| Formula | Space group | Method | Electron density of states mass [m_e] | Effective density of conduction states at 300 K [per cm³] | Distance to the next conduction band of its spin [eV] | Hole mass [m_e] | Hole density of states mass [m_e] | Effective density of valence states at 300 K [per cm³] |
|---|---|---|---|---|---|---|---|---|
| Br₆Cu₂MnTl₂ | C2/m, monoclinic | r2SCAN+U+rVV10 | 0.56 | 1.1e+19 | 0.33 | 2.2 | 3.0 | 1.3e+20 |